DFT results

When the aqueous conversion of [ZrF(H2O)7]³⁺ (dodecahedral, singlet) to [ZrF(H2O)8]³⁺ (tricapped trigonal prismatic, singlet) (balanced by liquid water) is calculated with LC-ωPBE-D3(BJ)/SMD//B3LYP-D4 with no outer waters (remark: not checked against measurements), the standard free energy change ΔG° at 25 °C is 26.1 kJ/mol.